- Cu2O (space group Pn-3m), pair made of a substitutional Na impurity at the Cu site and a substitutional Zn impurity at the Cu site, charge -1, atom: Zn with 2 O at 2.05 Å and 4 Cu at 2.44 to 2.62 Å, part of the defect: r²SCAN Bader charge of Zn (ground state) 0.51 e
- Nb2N (space group P-31m), Zn diffusion via vacancies, replacing niobium, with a niobium-site vacancy as its partner: r²SCAN Bader charge of Zn (at the transition state) 0.03 e, magnetic moment of Zn (at the transition state) 0 μB, relaxation volume (at the transition state) -1.9 Å³, shortest Zn-N distance (at the transition state) 2.19 Å, shortest Zn-Nb distance (at the transition state) 2.68 Å